{"formula": "LiFeAl₂O₆ (010) surface", "sg": "C2/m", "case": "12.6 Å thick layer", "xc": "GGA-PBEsol", "remark": "not the ground state", "electron affinity [eV]": 5.74}
{"formula": "FrVTe₂ (001) surface", "sg": "C2/c", "case": "11.3 Å thick layer", "xc": "HSE06", "remark": "doubtful", "electron affinity [eV]": 4.00}
{"formula": "SrIn₂I₄ (100) surface", "sg": "C2/m", "case": "18.2 Å thick layer", "xc": "r2SCAN+SOC", "electron affinity [eV]": 3.11}
{"formula": "ordered Pb₂CdSe₂.₅Te₀.₅ (101̄0) surface", "sg": "P3̄m1", "case": "11.0 Å thick layer", "xc": "HSE06", "electron affinity [eV]": 4.16}
{"formula": "Sb₆S₄Se₂Te₃", "case": "2D form", "xc": "LDA", "remark": "doubtful", "electron affinity [eV]": 4.60}
{"formula": "K₂CaSn₂S₄ (100) surface", "sg": "C2/m", "case": "13.0 Å thick layer", "xc": "WC", "electron affinity [eV]": 2.75}
{"formula": "Ge₃SiC (010) surface", "sg": "Cm", "case": "3.7 Å thick layer", "xc": "r²SCAN", "electron affinity [eV]": 4.26}
{"formula": "ordered Mg₀.₅Cd₀.₅S (112̄0) surface", "sg": "R3m", "case": "6.1 Å thick layer", "xc": "r2SCAN+D3(BJ)-ATM", "electron affinity [eV]": 3.42}
{"formula": "RbMnVCl6", "sg": "P312", "case": "(11-20) surface, 12.6 Å film", "xc": "r2SCAN+rVV10", "electron affinity [eV]": 5.68}
{"formula": "Fr₂NaAlCl₆ (110) surface", "sg": "Fm3̄m", "case": "10.9 Å thick layer", "xc": "r²SCAN", "electron affinity [eV]": 2.36}
{"formula": "BiAs3S6", "sg": "P21/m", "case": "sheet, 2 layers", "xc": "N12", "electron affinity [eV]": 4.14}
{"formula": "ThCrS₃ (001) surface", "sg": "Pnma", "case": "8.8 Å thick layer", "xc": "HISS", "remark": "not the ground state; doubtful", "electron affinity [eV]": 3.64}